DFT results

Q: What does HSE06 give for a (100)-oriented surface of CaAuCuGe2 [#119] (8.5-Å-thick slab) (remark: doubtful)?
A: The density of states within about 0.2 eV of the Fermi level is 0.322 states/eV per atom.

Q: What does HSE06 give for Cd5S3Te2 [Imm2]?
A: The volume is 29.0 Å³ per atom.

Q: What does r2SCAN give for a (10-10)-oriented surface of Co2Ag [#164] (4.5-Å-thick slab)?
A: The surface energy is 1.40 J/m².

Q: What does PBEsol give for a (100)-oriented surface of Ca2Pd2Cu [#43] (4.8-Å-thick slab)?
A: The surface energy is 1.17 J/m².

Q: What does r2SCAN give for MgAl2GeO6 [C2/c] (remark: doubtful: it includes the strain energy of another functional's geometry)?
A: The formation energy is -2.77 eV per atom.

Q: What does r2SCAN give for cobalt replacing copper in stannite copper cadmium tin sulphide (1 out of 8) (remark: doubtful: the moment doesn't fit the electron count, so bands are partly filled on this k-mesh)?
A: The net spin moment of the cell is 2.192 μB and the largest spin moment on one atom is 2.117 μB.

Task: estimate the r2SCAN result for K3GeSe3 [C2/m].
Answer: lattice constant a 9.088 Å, lattice constant b 12.90 Å and lattice constant c 8.470 Å

Q: What does PBEsol+DMFT give for MnFe6Ge [P-6m2]?
A: The largest lasting moment of a d shell in the paramagnet is 3.359 μB and the largest instantaneous moment of a d shell is 3.574 μB.